DFT results

1. F_O defect in amorphous InGaZnO4 with a low mass density of 5.24 g cm⁻³, at an O site originally bonded to Ga at 1.86 Å, Ga at 1.88 Å, Zn at 2.04 Å, Fermi level at the conduction band minimum, against ½F2 and ½O2: HISS (remark: a learned potential made the glass; not checked against measurements; one site in one model) defect formation energy E^f[X^q] for q = +1 -0.40 eV, defect formation energy E^f[X^q] for q = -1 0.34 eV